decomposition of surface-bound O$_2$ to 2 surface-bound oxygen atoms on Rh(211) already carrying 16.9 O per nm², slab area 1.07 × 10⁻¹⁴ cm² per cell
functional: RPBE//rev-vdW-DF2
remark: the layer has a lower arrangement that the search missed; the surface itself rearranges; may include a further rebuilding of the surface; the layer is metastable
TS energy shift, covered minus clean surface, gas-referenced: 1.77 eV

bond-breaking step CO$_2$* → CO* + O* on oxygen-precovered ruthenium (10$\bar{1}$5), 8.9 O nm⁻², slab area 1.35 × 10⁻¹⁴ cm² per cell
functional: rev-vdW-DF2
remark: this method missed its lab check on clean surfaces' barriers; the barrier may be too high, as the path starts above the reactants' lowest state; the layer rearranges into a higher form than its reference, and a lower one may exist; the search may have missed a lower arrangement of the layer; it binds differently on the clean surface
TS energy shift, covered minus clean surface, gas-referenced: 1.30 eV

MoO$_2$I$_2$(ads) → MoO$_2$I(ads) + I(ads) on Mo(110) at a C precoverage of 8.9 nm⁻², slab area 1.12 × 10⁻¹⁴ cm² per cell
functional: r2SCAN+rVV10//rev-vdW-DF2
remark: the same calculation in rev-vdW-DF2 missed its lab check on clean surfaces' barriers; the layer has a lower arrangement that the search missed; the surface itself rearranges; the layer rearranges into a higher form than its reference, and a lower one may exist; may include a further rebuilding of the surface; the clean surface's value is doubtful; the top lies below the separated reactants or products
TS energy shift, covered minus clean surface, gas-referenced: -0.25 eV

the reaction Al(CH3)3* → Al(CH3)2* + CH3* on Al-terminated θ-CuAl2(001) precovered with 6.8 CH3 per nm², 1.46 nm² cell
functional: optB88-vdW//rev-vdW-DF2
remark: the same calculation in rev-vdW-DF2 missed its lab check on clean surfaces' barriers; the surface itself rearranges; the layer rearranges into a higher form than its reference, and a lower one may exist; it binds differently on the clean surface
TS energy shift, covered minus clean surface, gas-referenced: 1.34 eV

transfer of one hydrogen atom from NH$_3$* to the surface, leaving NH$_2$*, on Ir(111) initially covered with 1.2 EtCp groups/nm², slab area 1.61 × 10⁻¹⁴ cm² per cell
functional: RPBE//rev-vdW-DF2
remark: the clean surface's cell may differ in width
TS energy shift, covered minus clean surface, gas-referenced: 0.15 eV

reaction Ni(iPr-amd)2* → Ni(CH3CH(CH3)NC(CH2)NCH(CH3)CH3)(iPr-amd)* + H* on Ni/Si-terminated NiSi(111) precovered with 2.6 Si per nm², 1.54 nm² cell, iPr-amd: N,N'-diisopropylacetamidinate
functional: optB88-vdW//rev-vdW-DF2
remark: the same calculation in rev-vdW-DF2 missed its lab check on clean surfaces' barriers; the clean surface was searched harder than the layer; it binds differently on the clean surface
TS energy shift, covered minus clean surface, gas-referenced: 1.47 eV

reaction H2* → 2 H* on Si-terminated CoSi2(111) precovered with 13.5 Si per nm², slab area 1.12 × 10⁻¹⁴ cm² per cell
functional: r2SCAN+rVV10//rev-vdW-DF2
remark: the same calculation in rev-vdW-DF2 missed its lab check on clean surfaces' barriers; the saddle has no imaginary mode on a rigid slab; the clean surface was searched harder than the layer; the clean surface's value is doubtful
TS energy shift, covered minus clean surface, gas-referenced: 0.15 eV